Computed values

amorphous oxide of Ga and Zn in the atomic ratio 2:1, O atom (bonded to 2 Ga and 1 Zn at 1.79 to 1.94 Å), non-defective cell, melt-quench realization 8 | LAK on r2SCAN geometries (remark: such values missed their lab check; a learned potential made the glass) | C_Q (e²qQ/h) of ¹⁷O 4.68 MHz
amorphous oxide of Ga and Zn in the atomic ratio 5:1, O atom (bonded to 2 Ga; 1.71 Å from the defect) at interstitial H (charge +1; as a hydroxyl; nearest metals Ga at 2.3 Å, Ga at 2.3 Å, Ga at 2.5 Å, Ga at 3.3 Å and Ga at 3.3 Å) | r2SCAN (remark: such values missed their lab check; a learned potential made the glass) | C_Q (e²qQ/h) of ¹⁷O -4.52 MHz | quadrupolar asymmetry parameter ηQ 0.83
amorphous indium gallium zinc oxide with an atomic ratio of In:Ga:Zn = 1:3:6, O atom (bonded to 1 Ga and 3 Zn at 1.86 to 2.03 Å), non-defective cell, melt-quench realization 6 | r2SCAN with semicore states (remark: such values missed their lab check; a learned potential made the glass) | C_Q (e²qQ/h) of ¹⁷O 2.94 MHz
amorphous oxide of Ga and Zn in the atomic ratio 1:5, O atom (bonded to 4 Zn; 3.37 Å from the defect) at an O vacancy (charge +2; the missing O was bonded to 4 Zn; nearest metals Zn at 2.3 Å, Zn at 2.4 Å, Zn at 2.6 Å, Zn at 3.3 Å and Zn at 3.4 Å) | r2SCAN (remark: such values missed their lab check; a learned potential made the glass; the sign means little, as η is near 1) | C_Q (e²qQ/h) of ¹⁷O 3.45 MHz | quadrupolar asymmetry parameter ηQ 0.98
amorphous In-Ga-Zn oxide (In:Ga:Zn = 5:1:6), O atom (bonded to 3 In; 2.87 Å from the defect) at an O vacancy (charge +2; the missing O was bonded to 3 In and 1 Ga; nearest metals In at 2.4 Å, In at 2.5 Å, Ga at 2.6 Å, In at 2.8 Å and Zn at 3.4 Å) | HSE06 on r2SCAN geometries (remark: such values missed their lab check; a learned potential made the glass) | C_Q (e²qQ/h) of ¹⁷O -5.26 MHz
amorphous In-Ga-Zn oxide (In:Ga:Zn = 3:2:1), O atom (bonded to 2 In and 1 Ga; 2.06 Å from the defect) at an O vacancy with one H 2.0 Å away (charge -1; as H on metal; the missing O was bonded to 3 In and 1 Ga; the metals nearest to the vacant site are Ga at 1.8 Å, In at 1.8 Å, In at 2.2 Å, In at 2.4 Å and Ga at 3.8 Å) | LAK on r2SCAN geometries (remark: such values missed their lab check; a learned potential made the glass; it may ionize in a larger cell; metals trap two of the electrons, and in HSE06 such forms are almost never as stable as charge +1) | C_Q (e²qQ/h) of ¹⁷O 5.85 MHz
amorphous oxide of In and Zn in the atomic ratio 2:1, O atom (bonded to 4 In; 2.76 Å from the defect) at an O vacancy with one H 2.7 Å away (charge -1; as H on metal; the missing O was bonded to 3 In and 1 Zn; the metals nearest to the vacant site are In at 1.5 Å, In at 2.1 Å, Zn at 2.2 Å, In at 2.4 Å and In at 3.7 Å) | HSE06 on r2SCAN geometries (remark: such values missed their lab check; a learned potential made the glass; it may ionize in a larger cell; metals trap two of the electrons, and in HSE06 such forms are almost never as stable as charge +1) | C_Q (e²qQ/h) of ¹⁷O 2.10 MHz
amorphous oxide of Ga and Zn in the atomic ratio 1:2, O atom (bonded to 1 Ga and 3 Zn; 3.09 Å from the defect) at interstitial H (charge -1; as a hydroxyl; nearest metals Ga at 2.5 Å, Zn at 2.6 Å, Zn at 2.7 Å, Zn at 2.8 Å and Ga at 2.8 Å) | r2SCAN (remark: such values missed their lab check; a learned potential made the glass; metals trap two of the electrons, and in HSE06 such forms are almost never as stable as charge +1) | C_Q (e²qQ/h) of ¹⁷O -3.66 MHz | quadrupolar asymmetry parameter ηQ 0.23
amorphous In-Ga-Zn oxide (In:Ga:Zn = 2:3:1), O atom (bonded to 2 In, 1 Ga and 1 Zn; to 1 In, 1 Ga and 1 Zn without the defect; 3.42 Å from the defect) at an O vacancy with one H 3.9 Å away (charge -1; as H on metal; the missing O was bonded to 1 In, 2 Ga and 1 Zn; the metals nearest to the vacant site are Zn at 1.5 Å, Ga at 1.8 Å, Ga at 2.1 Å, Zn at 2.6 Å and In at 3.6 Å) | r2SCAN (remark: such values missed their lab check; a learned potential made the glass; metals trap two of the electrons, and in HSE06 such forms are almost never as stable as charge +1) | C_Q (e²qQ/h) of ¹⁷O 3.48 MHz | quadrupolar asymmetry parameter ηQ 0.35
amorphous In-Ga-Zn oxide (In:Ga:Zn = 2:1:2), O atom (bonded to 2 In and 1 Zn; 2.94 Å from the defect) at an O vacancy (charge +2; the missing O was bonded to 1 In, 1 Ga and 2 Zn; nearest metals Ga at 2.1 Å, Zn at 2.4 Å, In at 2.6 Å, Zn at 2.8 Å and In at 3.1 Å) | LAK on r2SCAN geometries (remark: such values missed their lab check; a learned potential made the glass; includes a lasting rearrangement of the glass) | C_Q (e²qQ/h) of ¹⁷O 4.39 MHz
amorphous oxide of In and Ga in the atomic ratio 3:1, O atom (bonded to 2 In and 2 Ga; 3.66 Å from the defect) at interstitial H (charge +1; as a hydroxyl; nearest metals Ga at 2.5 Å, In at 2.6 Å, In at 2.9 Å, In at 3.0 Å and In at 3.1 Å) | HSE06 on r2SCAN geometries (remark: such values missed their lab check; a learned potential made the glass) | C_Q (e²qQ/h) of ¹⁷O 2.16 MHz
amorphous oxide of In and Ga in the atomic ratio 1:5, O atom (bonded to 3 Ga at 1.86 to 1.94 Å), non-defective cell, melt-quench realization 3 | r2SCAN with semicore states (remark: such values missed their lab check; a learned potential made the glass) | C_Q (e²qQ/h) of ¹⁷O 4.98 MHz
amorphous oxide of In and Zn in the atomic ratio 1:5, O atom (bonded to 2 In and 2 Zn; 3.17 Å from the defect) at an O vacancy holding one H (charge +1; as H on metal; the missing O was bonded to 2 In and 2 Zn; nearest metals Zn at 2.0 Å, In at 2.2 Å, Zn at 2.3 Å, In at 2.4 Å and In at 2.8 Å) | LAK on r2SCAN geometries (remark: such values missed their lab check; a learned potential made the glass) | C_Q (e²qQ/h) of ¹⁷O -2.33 MHz
amorphous In-Ga-Zn oxide (In:Ga:Zn = 4:1:1), O atom (bonded to 3 In; 2.78 Å from the defect) at an O vacancy holding two H (charge 0; as two H on metals; the missing O was bonded to 4 In; nearest metals In at 2.1 Å, In at 2.2 Å, In at 2.3 Å, In at 2.4 Å and Ga at 3.2 Å) | LAK on r2SCAN geometries (remark: such values missed their lab check; a learned potential made the glass) | C_Q (e²qQ/h) of ¹⁷O 5.14 MHz
amorphous form of Ga2O3, O atom (bonded to 3 Ga at 1.82 to 2.00 Å) (the highest in coupling of 3 such), non-defective cell, melt-quench realization 8 | r2SCAN with semicore states (remark: such values missed their lab check; a learned potential made the glass) | C_Q (e²qQ/h) of ¹⁷O 5.36 MHz
amorphous indium gallium zinc oxide with an atomic ratio of In:Ga:Zn = 2:1:3, O atom (bonded to 1 In, 2 Ga and 1 Zn; 3.32 Å from the defect) at two interstitial H from a split H2 (charge 0; as one H on metal and a hydroxyl; the metals nearest to either H are Zn at 1.7 Å, Zn at 1.8 Å, Zn at 2.2 Å, In at 2.6 Å and In at 2.8 Å) | LAK on r2SCAN geometries (remark: such values missed their lab check; a learned potential made the glass) | C_Q (e²qQ/h) of ¹⁷O 3.48 MHz
amorphous form of In2O3, O atom (bonded to 3 In; 3.48 Å from the defect) at an O vacancy holding two H (charge 0; as two H on metals; the missing O was bonded to 3 In; nearest metals In at 2.2 Å, In at 2.3 Å, In at 2.4 Å, In at 3.2 Å and In at 3.2 Å) | LAK on r2SCAN geometries (remark: such values missed their lab check; a learned potential made the glass; the sign means little, as η is near 1) | C_Q (e²qQ/h) of ¹⁷O 2.82 MHz
amorphous indium gallium zinc oxide with an atomic ratio of In:Ga:Zn = 1:1:2, O atom (bonded to 1 Ga and 2 Zn; 2.39 Å from the defect) at an O vacancy with one H 3.7 Å away (charge -1; as H on metal; the missing O was bonded to 2 Ga and 1 Zn; the metals nearest to the vacant site are Zn at 1.4 Å, In at 1.9 Å, Zn at 2.3 Å, Ga at 3.0 Å and Zn at 3.3 Å) | HSE06 on r2SCAN geometries (remark: such values missed their lab check; a learned potential made the glass; metals trap two of the electrons, and in HSE06 such forms are almost never as stable as charge +1) | C_Q (e²qQ/h) of ¹⁷O -3.90 MHz
amorphous oxide of In and Zn in the atomic ratio 1:2, O atom (bonded to 1 In and 3 Zn; 3.13 Å from the defect) at interstitial H (charge -1; as H on metal; nearest metals Zn at 1.9 Å, In at 1.9 Å, Zn at 1.9 Å, Zn at 3.2 Å and Zn at 3.2 Å) | HSE06 on r2SCAN geometries (remark: such values missed their lab check; a learned potential made the glass; usually not the lowest form at this charge; includes a lasting rearrangement of the glass; the sign means little, as η is near 1) | C_Q (e²qQ/h) of ¹⁷O -2.86 MHz
amorphous oxide of In and Ga in the atomic ratio 2:1, O atom (bonded to 2 In and 2 Ga; 2.51 Å from the defect) at interstitial H (charge -1; as H on metal; nearest metals In at 1.9 Å, In at 2.0 Å, In at 2.3 Å, Ga at 3.2 Å and In at 3.3 Å) | LAK on r2SCAN geometries (remark: such values missed their lab check; a learned potential made the glass; usually not the lowest form at this charge) | C_Q (e²qQ/h) of ¹⁷O -1.75 MHz
amorphous oxide of Ga and Zn in the atomic ratio 1:1, O atom (bonded to 1 Ga and 3 Zn; 2.99 Å from the defect) at interstitial H (charge -1; as H on metal; nearest metals Zn at 1.6 Å, Zn at 1.8 Å, Ga at 2.9 Å, Zn at 3.2 Å and Zn at 3.3 Å) | HSE06 on r2SCAN geometries (remark: such values missed their lab check; a learned potential made the glass; usually not the lowest form at this charge) | C_Q (e²qQ/h) of ¹⁷O 1.72 MHz
amorphous oxide of In and Zn in the atomic ratio 5:1, O atom (bonded to 4 In; 3.89 Å from the defect) at an O vacancy holding two H (charge 0; as two H on metals; the missing O was bonded to 3 In; nearest metals In at 1.8 Å, In at 2.3 Å, In at 2.4 Å, In at 3.1 Å and In at 3.3 Å) | LAK on r2SCAN geometries (remark: such values missed their lab check; a learned potential made the glass) | C_Q (e²qQ/h) of ¹⁷O 2.30 MHz
amorphous In-Ga-Zn oxide (In:Ga:Zn = 1:4:1), O atom (neighbours Ga at 1.78 Å (which has 3 O), Ga at 1.88 Å (5 O), Zn at 1.93 Å (5 O); 2.77 Å from the defect) at an O vacancy holding one H (charge -1; as H on metal; the missing O was bonded to 3 Ga; nearest metals Ga at 1.6 Å, Ga at 1.7 Å, Ga at 2.1 Å, Ga at 3.4 Å and Ga at 3.5 Å) | LAK on r2SCAN geometries (remark: such values missed their lab check; a learned potential made the glass; metals trap two of the electrons, and in HSE06 such forms are almost never as stable as charge +1) | C_Q (e²qQ/h) of ¹⁷O 4.42 MHz | quadrupolar asymmetry parameter ηQ 0.70
amorphous indium gallium zinc oxide with an atomic ratio of In:Ga:Zn = 3:1:1, O atom (neighbours Ga at 1.83 Å (which has 4 O), In at 2.09 Å (6 O), In at 2.27 Å (6 O); 2.55 Å from the defect) at an O vacancy with one H 2.1 Å away (charge -1; as H on metal; the missing O was bonded to 1 In and 3 Zn; the metals nearest to the vacant site are Zn at 1.6 Å, Zn at 1.9 Å, In at 2.0 Å, Zn at 2.7 Å and Zn at 3.3 Å) | HSE06 on r2SCAN geometries (remark: such values missed their lab check; a learned potential made the glass; it may ionize in a larger cell; metals trap two of the electrons, and in HSE06 such forms are almost never as stable as charge +1) | C_Q (e²qQ/h) of ¹⁷O 3.68 MHz | quadrupolar asymmetry parameter ηQ 0.84
amorphous indium gallium zinc oxide with an atomic ratio of In:Ga:Zn = 1:3:2, O atom (bonded to 1 In, 1 Ga and 1 Zn; 3.56 Å from the defect) at an O vacancy (charge 0; the missing O was bonded to 2 Ga and 1 Zn; nearest metals Ga at 1.7 Å, Ga at 1.7 Å, Zn at 2.8 Å, Ga at 3.2 Å and Ga at 3.3 Å) | LAK on r2SCAN geometries (remark: such values missed their lab check; a learned potential made the glass) | C_Q (e²qQ/h) of ¹⁷O 4.39 MHz
amorphous In-Ga oxide (In:Ga = 1:1), O atom (bonded to 2 In and 1 Ga; 2.83 Å from the defect) at an O vacancy holding two H (charge 0; as two H on metals; the missing O was bonded to 3 Ga; nearest metals Ga at 1.6 Å, Ga at 2.1 Å, Ga at 2.4 Å, In at 3.3 Å and Ga at 3.4 Å) | HSE06 on r2SCAN geometries (remark: such values missed their lab check; a learned potential made the glass; includes a lasting rearrangement of the glass; the sign means little, as η is near 1) | C_Q (e²qQ/h) of ¹⁷O 4.51 MHz
low-density a-InGaZnO4 model with ρ = 5.24 g·cm⁻³, O atom (bonded to 1 In and 2 Ga; 3.01 Å from the defect) at an O vacancy holding one H (charge -1; as H on metal; the missing O was bonded to 2 In and 1 Zn; nearest metals In at 1.5 Å, In at 1.8 Å, Zn at 2.1 Å, Ga at 3.3 Å and Zn at 3.5 Å) | HSE06 on r2SCAN geometries (remark: such values missed their lab check; a learned potential made the glass; it may ionize in a larger cell; metals trap two of the electrons, and in HSE06 such forms are almost never as stable as charge +1) | C_Q (e²qQ/h) of ¹⁷O 4.91 MHz
amorphous In-Ga-Zn oxide (In:Ga:Zn = 10:1:1), O atom (bonded to 2 In and 1 Ga; 3.19 Å from the defect) at interstitial H (charge +1; as a hydroxyl; nearest metals In at 2.8 Å, Zn at 2.8 Å, In at 2.9 Å, Ga at 3.4 Å and In at 3.7 Å) | HSE06 on r2SCAN geometries (remark: such values missed their lab check; a learned potential made the glass; includes a lasting rearrangement of the glass) | C_Q (e²qQ/h) of ¹⁷O 4.93 MHz
amorphous indium gallium zinc oxide with an atomic ratio of In:Ga:Zn = 3:1:2, O atom (bonded to 3 In and 1 Zn; 3.00 Å from the defect) at an O vacancy holding two H (charge +2; as one H on metal and a hydroxyl; the missing O was bonded to 4 In; nearest metals In at 2.1 Å, In at 2.3 Å, In at 2.3 Å, In at 2.6 Å and Ga at 3.5 Å) | HSE06 on r2SCAN geometries (remark: such values missed their lab check; a learned potential made the glass; the sign means little, as η is near 1) | C_Q (e²qQ/h) of ¹⁷O 2.50 MHz